{"compound": "amorphous InGaZnO4 (cooled at 270 K/ps)", "system": "O atom (bonded to 2 In and 2 Ga; 2.53 Å from the defect) at an O vacancy holding one H (charge -1; as H on metal; the missing O was bonded to 1 In, 1 Ga and 2 Zn; nearest metals Zn at 1.7 Å, Zn at 1.8 Å, Ga at 1.8 Å, In at 2.6 Å and Zn at 3.3 Å)", "method": "DFT-r2SCAN", "remark": "such values missed their lab check; a learned potential made the glass; it may ionize in a larger cell; metals trap two of the electrons, and in HSE06 such forms are almost never as stable as charge +1", "NQCC C_Q for ¹⁷O [MHz]": 2.28, "quadrupolar asymmetry": 0.72}